Computed values

non-polar orthorhombic (Pbcn) HfO2 with Si on 3.12% of the cation sites and Ti on 3.12% of the cation sites, stress-free, one quasi-random Hf30SiTiO64 cell; DFT-LDA (remark: not checked against measurements); pseudocubic lattice parameter, shortest axis 4.864 Å; bpc (apc ≤ bpc ≤ cpc) 5.101 Å; largest of the three pseudocubic cell lengths 5.583 Å
antipolar orthorhombic (Pbca) ZrO2 with Si on 6.25% of the cation sites and Ce on 6.25% of the cation sites, stress-free, one quasi-random Zr28Si2Ce2O64 cell; r²SCAN (remark: not checked against measurements); pseudocubic lattice parameter, shortest axis 5.065 Å; bpc (apc ≤ bpc ≤ cpc) 5.126 Å; largest of the three pseudocubic cell lengths 5.269 Å
tetragonal (P42/nmc) HfO2 with La on 6.25% of the cation sites and H on 3.12% of the anion sites, stress-free, one quasi-random Hf30La2O62H2 cell; HSE (remark: not checked against measurements; the tetragonal cell is distorted, and is tetragonal only on average); pseudocubic lattice parameter, shortest axis 5.108 Å; bpc (apc ≤ bpc ≤ cpc) 5.144 Å; largest of the three pseudocubic cell lengths 5.161 Å
antipolar orthorhombic (Pbca) Hf0.5Zr0.5O2 co-doped with 6.25 cat.% Si and 6.25 cat.% Ce, zero external stress, random alloy modelled by one Hf14Zr14Si2Ce2O64 SQS; r²SCAN+rVV10 (remark: not checked against measurements); pseudocubic lattice parameter, shortest axis 5.032 Å; bpc (apc ≤ bpc ≤ cpc) 5.092 Å; largest of the three pseudocubic cell lengths 5.239 Å
antipolar Hf0.5Zr0.5O2 (orthorhombic, Pbca, No. 61) with site occupancies of 3.12% La (cation) and 1.56% H (anion), zero external stress, random alloy modelled by one Zr16Hf15LaO63H SQS; DFT-LDA (remark: not checked against measurements); pseudocubic lattice parameter, shortest axis 4.986 Å; bpc (apc ≤ bpc ≤ cpc) 5.035 Å; largest of the three pseudocubic cell lengths 5.202 Å
yttrium-doped HfO2 in the polar Pca2_1 phase, Y on 12.5% of cation sites with compensating V_O on 3.12% of O sites, epitaxially strained to the (001) plane of the polar phase at 0% biaxial strain, in its own lowest-energy orientation, single Hf28Y4O62 SQS; r²SCAN (remark: not checked against measurements); pseudocubic lattice parameter, shortest axis 5.069 Å; bpc (apc ≤ bpc ≤ cpc) 5.124 Å; largest of the three pseudocubic cell lengths 5.261 Å
(Sr, W) co-doped monoclinic ZrO2 (P21/c) with 6.25% Sr and 6.25% W on the cation sites, zero external stress, random alloy modelled by one Zr28Sr2W2O64 SQS; DFT-LDA (remark: not checked against measurements); pseudocubic lattice parameter, shortest axis 5.105 Å; bpc (apc ≤ bpc ≤ cpc) 5.208 Å; largest of the three pseudocubic cell lengths 5.234 Å
antipolar orthorhombic (Pbca) HfO2 with La on 6.25% of the cation sites and compensating vacancies on 1.56% of the O sites, clamped to the polar phase's (111) plane at -1% biaxial strain, in its own lowest orientation, one quasi-random Hf30La2O63 cell; DFT-LDA (remark: not checked against measurements); pseudocubic lattice parameter, shortest axis 4.959 Å; bpc (apc ≤ bpc ≤ cpc) 5.021 Å; largest of the three pseudocubic cell lengths 5.187 Å
polar orthorhombic (Pca21) Hf0.5Zr0.5O2 with Be on 3.12% of the cation sites and compensating vacancies on 1.56% of the O sites, clamped to the polar phase's (111) plane at +2% biaxial strain, in its own lowest orientation, one quasi-random Zr16Hf15BeO63 cell; r²SCAN (remark: not checked against measurements); pseudocubic lattice parameter, shortest axis 5.098 Å; bpc (apc ≤ bpc ≤ cpc) 5.121 Å; largest of the three pseudocubic cell lengths 5.301 Å
antipolar o-HfO2 (Pbca) with 6.25% Ca cation substitution compensated by 3.12% vacancies on the O sublattice, epitaxially strained to the (001) plane of the polar phase at 0% biaxial strain, in its own lowest-energy orientation, single Hf30Ca2O62 SQS; r²SCAN (remark: not checked against measurements); pseudocubic lattice parameter, shortest axis 5.034 Å; bpc (apc ≤ bpc ≤ cpc) 5.089 Å; largest of the three pseudocubic cell lengths 5.257 Å
tetragonal P42/nmc Hf0.5Zr0.5O2 with Ba and W substituting 6.25% and 6.25% of the cations, respectively, zero external stress, random alloy modelled by one Hf14Zr14Ba2W2O64 SQS; r²SCAN+rVV10 (remark: not checked against measurements; the tetragonal cell is distorted, and is tetragonal only on average); pseudocubic lattice parameter, shortest axis 5.133 Å; bpc (apc ≤ bpc ≤ cpc) 5.157 Å; largest of the three pseudocubic cell lengths 5.215 Å
antipolar orthorhombic (Pbca) ZrO2 with S on 3.12% of the anion sites, σ = 0, Zr32O62S2 supercell; GGA-PBEsol (remark: not checked against measurements); pseudocubic lattice parameter, shortest axis 5.047 Å; bpc (apc ≤ bpc ≤ cpc) 5.094 Å; largest of the three pseudocubic cell lengths 5.289 Å
tetragonal (P42/nmc) Hf0.25Zr0.75O2 with Gd on 6.25% of the cation sites and compensating vacancies on 1.56% of the O sites, stress-free, one quasi-random Zr23Hf7Gd2O63 cell; r²SCAN (remark: not checked against measurements); pseudocubic lattice parameter, shortest axis 5.115 Å; bpc (apc ≤ bpc ≤ cpc) 5.120 Å; largest of the three pseudocubic cell lengths 5.209 Å
Sn:ZrO2 in the antipolar Pbca phase, 6.25 cation% Sn, epitaxially strained to the (001) plane of the polar phase at 0% biaxial strain, in its own lowest-energy orientation, single Zr30Sn2O64 SQS; DFT-LDA (remark: not checked against measurements); pseudocubic lattice parameter, shortest axis 4.988 Å; bpc (apc ≤ bpc ≤ cpc) 5.014 Å; largest of the three pseudocubic cell lengths 5.217 Å
antipolar orthorhombic (Pbca) ZrO2 co-doped with 9.38 cat.% Y and 9.38 cat.% V, zero external stress, random alloy modelled by one Zr26Y3V3O64 SQS; r²SCAN (remark: not checked against measurements); pseudocubic lattice parameter, shortest axis 5.041 Å; bpc (apc ≤ bpc ≤ cpc) 5.104 Å; largest of the three pseudocubic cell lengths 5.266 Å
antipolar o-Hf0.5Zr0.5O2 (Pbca) with 3.12% Ba cation substitution compensated by 1.56% vacancies on the O sublattice, epitaxially strained to the (111) plane of the polar phase at +2% biaxial strain, in its own lowest-energy orientation, single Zr16Hf15BaO63 SQS; r²SCAN+rVV10 (remark: not checked against measurements); pseudocubic lattice parameter, shortest axis 5.079 Å; bpc (apc ≤ bpc ≤ cpc) 5.137 Å; largest of the three pseudocubic cell lengths 5.310 Å